Computed values

tetragonal ordered LiMg0.25Zn0.25Cd0.5As (space group No. 121) | DFT (PBEsol) | E_form -0.54 eV/atom
tetragonal Cs2NbCl4Br2 (space group No. 139) | r2SCAN meta-GGA | E_form -1.85 eV/atom
BaCa3Pd (space group I4mm) | PET-OMat-S (machine-learned potential) | E_form -0.30 eV/atom
trigonal CaZnO2 (space group No. 152) | DFT (PBEsol) | E_form -2.18 eV/atom
RuIn3 (space group P42/mnm) | r2SCAN meta-GGA | E_form -0.24 eV/atom
Eu2Ca4Sn3Pb5 (space group C2) | HSE06 hybrid DFT (remark: doubtful: it includes the strain energy of another functional's geometry) | E_form -0.48 eV/atom
monoclinic V5S8 (space group No. 12) | AM05 (remark: doubtful: it includes the strain energy of another functional's geometry) | E_form -0.96 eV/atom
cubic V2Al3 (space group No. 213) | PET-OMat-S (machine-learned potential) | E_form -0.18 eV/atom
tetragonal Fe4Pt5 (space group No. 139) | HSE06 hybrid DFT (remark: doubtful: it includes the strain energy of another functional's geometry) | E_form -0.44 eV/atom
orthorhombic ZrNiSi2 (space group No. 63) | SevenNet-l3i5 (machine-learned potential) | E_form -0.75 eV/atom
monoclinic YPt2In (space group No. 11) | SOGGA (remark: doubtful: it includes the strain energy of another functional's geometry) | E_form -0.87 eV/atom
monoclinic ZrSnS2Te2 (space group No. 6) | r2SCAN meta-GGA (remark: doubtful: it includes the strain energy of another functional's geometry) | E_form -0.83 eV/atom
monoclinic In5CPN3 (space group No. 8) | vdW-DF-cx (remark: doubtful: it includes the strain energy of another functional's geometry) | E_form 0.40 eV/atom
monoclinic Hf3S4Te2 (space group No. 12), sheet, layer number N = 1 | rVV10 | E_form -1.27 eV/atom
tetragonal MgZr (space group No. 129) | rev-vdW-DF2 (remark: doubtful: it includes the strain energy of another functional's geometry) | E_form -0.02 eV/atom
cubic Cr3Pd (space group No. 223) | HSE06 hybrid DFT | E_form 1.18 eV/atom
orthorhombic Cd2HgO3 (space group No. 44) | DFT (PBEsol) | E_form -0.75 eV/atom
rhombohedral La3ScO6 (space group No. 148) | SevenNet-l3i5 (machine-learned potential) | E_form -3.47 eV/atom
monoclinic GaAlBAs3 (space group No. 6) | r2SCAN meta-GGA | E_form -0.25 eV/atom
monoclinic AgSnMnTe3 (space group No. 11) | HSE06 hybrid DFT (remark: doubtful: it includes the strain energy of another functional's geometry) | E_form -0.23 eV/atom
tetragonal Y3Fe4B4C3 (space group No. 139) | r2SCAN meta-GGA (remark: doubtful: it includes the strain energy of another functional's geometry) | E_form -0.40 eV/atom
rhombohedral TiV2C2 (space group No. 166) | r2SCAN+D3(BJ) | E_form -0.79 eV/atom
Ru2Co3Cu5 (space group P-6m2) | HSE06 hybrid DFT (remark: doubtful: it includes the strain energy of another functional's geometry) | E_form 0.16 eV/atom
NaLi2Ca6N3Te3 (space group C2/m) | r2SCAN meta-GGA | E_form -1.25 eV/atom